First-principles data

H6Si4O5 in P321 by r2SCAN+D4 -> average volume per atom 15.8 Å3/atom
Al2SbSe in R3m by r2SCAN+D4 -> average volume per atom 27.3 Å3/atom
Mg4TiO5 in C2/m by r2SCAN+U -> average volume per atom 9.7 Å3/atom
Na6Ca4(O2)(SO4)6 in P3 by r²SCAN -> average volume per atom 12.6 Å3/atom